Calculated properties

ScW2Re2C4 [P-3m1], (01-14) surface; DFT-r2SCAN; WF: 4.07 eV
Cr6GaGe [Pm-3], (201) surface; DFT-r2SCAN; WF: 4.52 eV